Simulation summary

loss of one H atom from adsorbed Rh(CH<sub>2</sub>CHCH<sub>2</sub>)<sub>3</sub> to the Rh(111) surface, leaving Rh(CH<sub>2</sub>CHCH<sub>2</sub>)<sub>2</sub>(CH<sub>2</sub>CHCH)* and H*
functional: optB88-vdW//rev-vdW-DF2
remark: the same calculation in rev-vdW-DF2 missed its lab check; the barrier may be far too high, as the path may not begin at the reactant's lowest pose; it probably has a faster way to split
E<sub>TS</sub> − E<sub>IS</sub>, with the adsorbed reactant as initial state: 1.19 eV